Simulation summary

Crystal & System & Functional & Remark & Layer-averaged cation Bader charge (cation layer 13) [e] & Layer-averaged cation Bader charge (cation layer 14) [e] & Layer-averaged cation Bader charge (cation layer 15) [e] & Layer-averaged cation Bader charge (cation layer 16) [e] \\
\hline
a shorted capacitor of tetragonal (P4mm) PbTiO3 (001) between Au(001) electrodes & 16 cation planes thick, ending in TiO2 below and PbO above, fcc Au strained to fit the film, abrupt single-domain model, polarized toward the top interface, planes counted from the interface that the polarization points away from & r2SCAN+rVV10 & not checked against measurements; the electrode is strained by up to 5.7% & 2.31 & 1.43 & 2.30 & 1.21 \\